First-principles data

With HSE06, we obtain for the vacancy-Be pair (V_Ga–Be_Ga) in α-gallium(III) nitride (charge -2, spin 1, about C1 symmetry, nucleus: Ga with 4 N at 1.93 to 1.97 Å, 1.93 Å from the atom with the most spin) (remark: the isotropic part lacks core polarization) a principal ⁶⁹Ga hyperfine value (smallest in size) of -54.1 MHz, a principal ⁶⁹Ga hyperfine value (middle in size) of -59.4 MHz and a principal ⁶⁹Ga hyperfine value (largest in size) of -61.3 MHz.